At the r²SCAN level, Pb2NbTiO6 (space group P4/mmm, no. 123) (uniaxial [110] strain of +3%) shows a near-Fermi-level density of states (DOS, window half-width ≈ 0.2 eV) of 0.239 states/eV per atom, a spin polarization near the Fermi level of 25.51 % and a largest single-site spin moment (m_max) of 0.396 Bohr magnetons.